α-cristobalite SiO2(101) with 4.9 single silanols per nm², surface O atom (bonded to Si, and to Si of the adsorbate; 0.1 Å above the adsorbate-free surface's top heavy atom) beside the adsorbed product of the step O-SiMe2(NMe2)* + H → O-SiMe2* + HNMe2 (earlier: SiMe2(NMe2)2 binds at O-H and loses NMe2 as HNMe2), coverage 0.61 per nm²
functional: r2SCAN ΔSCF on r2SCAN+rVV10 geometries
remark: its lab check passed, but had no case like this; the product may have lower forms
binding energy Eb of the oxygen 1s level with respect to the vacuum level of the surface without adsorbates (calibrated to one measured line): 537.71 eV
O 1s binding energy shift relative to the substrate peak: -0.27 eV
O 1s BE shift from the substrate line (initial-state part only): -0.08 eV
O 1s core-level shift from the substrate line (final-state part only): -0.19 eV